Calculations on neutral Se on the S site (Se_{S}) in Cd2SSe (No. 123) (supercell size: 32 atoms, reference: pure elements) with DFT (PBEsol) yield an E_f of 0.1 eV.
With PBE+D3(BJ), we obtain for a neutral vacant S site (Va_{S}) (site 1 of 3) in Ga8S3Se5 (No. 156) (supercell size: 48 atoms, reference: pure elements) an E_f of 3.3 eV.
Calculations on a neutral vacant Cr site (Va_{Cr}) (6-fold site) in chromium(II,III) fluoride (No. 15) (in the chromium-rich limit, using a cell of 28 atoms) with r²SCAN+rVV10 (remark: doubtful: it includes the strain energy of another functional's geometry) yield an E_f of 3.6 eV.
Calculations on a neutral Al-on-Mg antisite in Mg2GaAl3O8 (R-3m) (28-atom cell, from the pure elements) with r²SCAN+D3(BJ) (remark: doubtful: it includes the strain energy of another functional's geometry) yield an E_f of 2.7 eV.
Calculations on a neutral O vacancy (site 5 of 6) in HfZr3O8 (Pmm2) (24-atom cell, from the pure elements) with DFT (PBE) (remark: doubtful: it includes the strain energy of another functional's geometry) yield an E_f of 6.0 eV.
With PET-OMat-S+D3(BJ) (machine-learned potential), we obtain for neutral B on the P site (B_{P}) in AlBNP (No. 187) (supercell size: 48 atoms, reference: pure elements) an E_f of 1.5 eV.
Calculations on neutral P on the As site (P_{As}) in Al6AsP5 (No. 115) (supercell size: 48 atoms, reference: pure elements) with r²SCAN+rVV10 (remark: doubtful: it includes the strain energy of another functional's geometry) yield an E_f of -0.3 eV.
With DFT (PBEsol), we obtain for a neutral vacant Si site (Va_{Si}) in stishovite (silicon dioxide) (No. 136) (in the silicon-rich limit, using a cell of 24 atoms) an E_f of 14.1 eV.
With WC, we obtain for a neutral vacant Sb site (Va_{Sb}) (6-fold site) in S3Sb4Te3 (No. 2) (supercell size: 30 atoms, reference: pure elements) (remark: doubtful: it includes the strain energy of another functional's geometry) an E_f of 1.2 eV.
With DFT (PBE), we obtain for neutral In on the Ga site (In_{Ga}) (site 2 of 4) in As2Ga4InP3 (No. 8) (supercell size: 30 atoms, reference: pure elements) (remark: doubtful) an E_f of 0.3 eV.
Calculations on a neutral interstitial Cu atom (Cu_{i}) in NbSe2Te2W (No. 187) (supercell size: 24 atoms, reference: pure elements) with DFT (r2SCAN) (remark: doubtful: it includes the strain energy of another functional's geometry) yield an E_f of 0.0 eV.
Calculations on a neutral vacant Si site (Va_{Si}) in alpha-C2SiTi3 (supercell size: 48 atoms, reference: pure elements) with PET-OMat-S (machine-learned potential) yield an E_f of 1.9 eV.
With DFT (PBEsol), we obtain for a neutral vacant Se site (Va_{Se}) in a sheet of niobium diselenide (in the selenium-rich limit, using a cell of 36 atoms) (remark: doubtful: it includes the strain energy of another functional's geometry) an E_f of 2.0 eV.
Calculations on a neutral O vacancy in AlInO3 (R3c) (40-atom cell, from the pure elements) with SevenNet-l3i5+D3(BJ) (machine-learned potential) yield an E_f of 5.4 eV.
Calculations on a neutral vacant Sr site (Va_{Sr}) in β-strontium disilicide (No. 141) (in the strontium-rich limit, using a cell of 30 atoms) with r²SCAN+rVV10 (remark: doubtful: it includes the strain energy of another functional's geometry) yield an E_f of 3.8 eV.
With revPBE+D3(BJ), we obtain for a neutral Li interstitial in trigonal Se (P3221) (27-atom cell, from the pure elements) (remark: doubtful: it includes the strain energy of another functional's geometry) an E_f of -0.7 eV.